First-principles data

Q: What does transition-state theory on RPBE with r2SCAN+rVV10's prefactor give for Al_1 on Cu(111) (remark: the same calculation in r2SCAN+rVV10 missed its lab check on barriers; only a scale, as the barrier is under 3 kT)?
A: The per-path rate constant for hopping in the lowest-barrier direction at 25 °C is 4.7e+11 s⁻¹, the per-path rate constant for hopping in the lowest-barrier direction at 100 °C is 6.6e+11 s⁻¹, the per-path rate constant for hopping in the lowest-barrier direction at 250 °C is 9.7e+11 s⁻¹ and the per-path rate constant for hopping in the lowest-barrier direction at 400 °C is 1.2e+12 s⁻¹.